SiC [F-43m], Ga on Si's site at the intrinsic stacking fault on (111), charge -1, relative to its site in the bulk on the polar fault's lower-energy side by HSE06 on r2SCAN geometries (VASP) (remark: not checked against measurements; uncertain by about 0.01 eV from the potential step across the fault) -> site energy ΔE in a hexagonal (h) stacking environment, 0.3 Å from the centre of the planar defect towards the cation-terminated face 0.075 eV, relative defect energy ΔE at a hexagonal (h) site 2.2 Å from the fault mid-plane towards the anion-polar face -0.035 eV
Ge [Fd-3m], Si on Ge's site at the extrinsic stacking fault on (111), charge 0, relative to its site in the bulk by HSE06 on r2SCAN geometries (VASP) (remark: not checked against measurements) -> segregation energy in a cubic-stacked layer 1.2 Å from the fault centre -0.008 eV, E_site at d = 2.0 Å from the fault center (hexagonal layer) 0.010 eV